{"formula": "gas-phase dissociative ionization e⁻ + SiCl2(py) → SiCl2 + pyridine⁺ + 2 e⁻", "case": "py: pyridine", "xc": "ωB97M-V//ωB97X-D3(BJ)", "remark": "not checked against measurements", "0 K thermochemical threshold energy [eV]": 10.12}